{"formula": "tetragonal Ti6CuRhPt4", "sg": "I4/mmm, #139", "xc": "BLYP", "remark": "doubtful: it includes the strain energy of another functional's geometry", "enthalpy of mixing ΔH_mix from the P4/mmm end members Ti3RhPt2 and Ti3CuPt2 [meV/atom]": -5.513}
{"formula": "(010)-oriented monoclinic La2Mn2CGe2 surface", "sg": "C2/m, #12", "case": "thickness t = 6.1 Å", "xc": "r2SCAN", "net magnetic moment μ [μB per atom]": 1.05}
{"formula": "tetragonal Ti2In5", "sg": "P4/mbm, #127", "case": "Mn replacing Ti (Mn_Ti), 1 of 8 replaced", "xc": "HSE06", "spin polarization near the Fermi level [%]": 6.17, "largest local magnetic moment (spin contribution) [Bohr magnetons]": 4.386}
{"formula": "(110)-oriented tetragonal In2SnS surface", "sg": "I-42d, #122", "case": "thickness t = 6.6 Å", "xc": "r2SCAN", "theoretical minimum direct band gap [eV]": 0.430}
{"formula": "Sn2Se3", "sg": "R-3c", "case": "(0001) surface, 6.5 Å film", "xc": "HSEsol", "theoretical minimum direct band gap [eV]": 1.211}
{"formula": "monoclinic Na2US3", "sg": "C2/m, #12", "xc": "PBEsol", "net magnetic moment μ [μB per atom]": 0.33}
{"formula": "(100)-oriented tetragonal RaAgSF surface", "sg": "P4/nmm, #129", "case": "thickness t = 8.6 Å", "xc": "PET-MAD-S 1.6 (machine-learned potential)", "surface energy γ [J/m2]": 0.55}
{"formula": "Ta4Co5", "sg": "I4/mmm", "case": "(100) surface, 4.0 Å film", "xc": "PBEsol", "surface energy γ [J/m2]": 3.28}
{"formula": "rhombohedral silver gallium telluride (AgGaTe2)", "sg": "R3m, #160", "case": "(11-20)-oriented surface, thickness t = 4.4 Å", "xc": "r2SCAN+SOC", "E_vac − E_CBM [eV]": 3.68}
{"formula": "tetragonal Pd14AuBi", "sg": "P4/mmm, #123", "case": "neutral missing Pd atom (v_Pd) (site 1 of 5), 32 atoms per supercell, pure elements as reference", "xc": "r2SCAN+SOC", "E_f [eV]": 1.16}
{"formula": "(100)-oriented orthorhombic Sc3InN4 surface", "sg": "Pmmn, #59", "case": "thickness t = 8.0 Å", "xc": "LDA", "remark": "doubtful: it includes the strain energy of another functional's geometry", "surface energy γ [J/m2]": 2.89}
{"formula": "1T-PtSe2", "sg": "P-3m1", "case": "sheet, 1 layer", "xc": "r2SCAN", "E_vac − E_CBM [eV]": 4.42}
{"formula": "CuPtSb", "sg": "Cmce", "xc": "MACE-MPA-0 (machine-learned potential)", "ΔHf [eV atom⁻¹]": -0.25}
{"formula": "monoclinic In4Ga4SeSTe6", "sg": "Pm, #6", "xc": "vdW-DF-C09", "theoretical VBM–CBM gap [eV]": 0.00}
{"formula": "(10-10)-oriented trigonal TiMn2O6 surface", "sg": "P-31m, #162", "case": "thickness t = 8.3 Å", "xc": "r2SCAN+rVV10", "remark": "not the ground state", "largest local magnetic moment (spin contribution) [Bohr magnetons]": 2.508}
{"formula": "orthorhombic copper zinc silicon selenide (Cu2ZnSiSe4)", "sg": "Fmm2, #42", "xc": "r2SCAN", "median optical transition energy [eV]": 4.875}